Simulation summary

crystal  symmetry  system  method  calculated Eg [eV]
monoclinic InAu8  C2/m, No. 12  (1 0 0) surface, film 12.9 angstroms in thickness  HSE12s  0.0
orthorhombic Al2BP3  Imm2, No. 44  (1 0 0) surface, film 7.2 angstroms in thickness  r2SCAN  1.2
K2CdGeSe4  -  (100) film, about 8 Å thick (on the ordered crystal's own axes)  HSE06  2.5
tetragonal AgLuTe2  P-421m, No. 113  -  r2SCAN  1.1
trigonal Al3GaN3Sb  P3m1, No. 156  nanosheet, 1L nanosheet  HSE06  0.0
orthorhombic ZnBeSe2  Pmn21, No. 31  (1 0 0) surface, film 9.5 angstroms in thickness  HSEsol  3.2
monoclinic Al2Ga4AsSb5  C2, No. 5  -  PBEsol  0.4
orthorhombic In4ZnCa  Cmcm, No. 63  (1 1 0) surface, film 4.3 angstroms in thickness  HSE06  0.0
tetragonal ZrNi2Ge2  I4/mmm, No. 139  (1 0 0) surface, film 5.7 angstroms in thickness  BEEF-vdW  0.0
tetragonal Pd2TiSc  P4/mmm, No. 123  (1 1 0) surface, film 6.7 angstroms in thickness  HSE06  0.0
monoclinic Ba3Si2As4  C2/c, No. 15  -  HSE06  1.4
Sc2InAlN4  P4mm  (110) surface, 8.9 Å film  HISS  2.6